compound & space group & system & functional & result \\
\hline
TaTiN2 & I4_1/amd & vacancy-assisted Ag migration, atomically ordered alloy, impurity substituting for nitrogen and paired with a vacant nitrogen site & DFT (r2SCAN) & Bader charge of Ag (in the lowest state) -0.81 e; magnetic moment of Ag (in the lowest state) 0 μB; relaxation volume (in the lowest state) 12.7 Å³; shortest Ag-Ti distance (in the lowest state) 2.36 Å; shortest Ag-Ta distance (in the lowest state) 2.48 Å; shortest Ag-N distance (in the lowest state) 2.86 Å \\
monoclinic gallium oxide & - & substitutional Ag impurity at the Ga site (Ag_Ga), charge +2, on the Ga site with 6 O at 1.94 to 2.07 Å, atom: Ag with 6 O at 1.99 to 2.05 Å, part of the defect & DFT (r2SCAN) & Bader charge of Ag (ground state) 1.48 e \\